DFT results

* orthorhombic Mg2NiS2O2 (Cmmm, orthorhombic): PBEsol+U (remark: doubtful: it includes the strain energy of another functional's geometry) energy of mixing from Mg2NiO4 and Mg2NiS4 in the Cmmm structure 42.18 meV/atom